Simulation summary

Within PBEsol on HSE06 geometries, a Cl–Ga defect pair (Cl_O–Ga_Al) in sapphire (alumina) (charge 0, spin 1/2, about C1 symmetry, nucleus: Al with 5 O at 1.78 to 2.00 Å and 1 Cl at 2.13 Å, 4.18 Å from the atom with the most spin) (remark: this charge is never the stable one; the isotropic part lacks core polarization) is found to have an isotropic ²⁷Al hyperfine coupling a of 15.4 MHz and an axial ²⁷Al hyperfine coupling b (A∥ = a + 2b) of 0.63 MHz. Within DD-PBE0 on HSE06 geometries, a Hf–Zn defect pair (Hf_Al–Zn_Al) in aluminum nitride (charge +1, spin 1/2, about Cs symmetry, nucleus: Al with 4 N at 1.89 to 1.90 Å, 2.89 Å from the atom with the most spin) (remark: the isotropic part lacks core polarization) is found to have an isotropic ²⁷Al hyperfine coupling a of 7.07 MHz and an axial ²⁷Al hyperfine coupling b (A∥ = a + 2b) of 0.41 MHz.